- Ba4Se3S [Pm-3m]: GGA-PBE a-axis lattice constant 6.603 angstrom, density 4.719 g/cm³, average nearest-neighbor distance ⟨d_NN⟩ 3.302 angstrom
- high-temperature clinoenstatite (MgSiO3), uniaxial strain ∥ [010]: +2%: HSE06@PBE computed bandgap 6.46 eV; vs observed: unstrained MgSiO3 (enstatite, Pbca): band gap = 8.8 eV (300 K, normal-incidence specular reflectance)
- PtNi7Si4 [P-3m1, #164], external pressure of 5 GPa: MS2 volume 10.8 Å3/atom
- MoSSe, ultrathin sheet, uniaxial Δa/a_0 = +1.2%, with a the shortest lattice vector: GGA-PBE (remark: without LO-TO splitting) ω_max(Γ) 427 cm^-1
- InGa3Te2Se2 [P3m1, #156]: PBE+D3(BJ) G_Hill 17.11 GPa, E_Hill 42.57 GPa, c11 73.14 GPa, c12 20.53 GPa, c13 12.46 GPa
- Pb3SnTi2O9 [Cmmm]: PBEsol+U harmonic average of the effective mass of holes over crystal directions 0.504 mₑ
- scheelite HfGeO4: DFT-LDA computed bandgap 3.88 eV
- InS [R3m, #160], constrained to the InSe lattice: PBE+D3(BJ) lowest q = 0 optical phonon frequency ν_opt (minus sign if imaginary) 43.56 cm^-1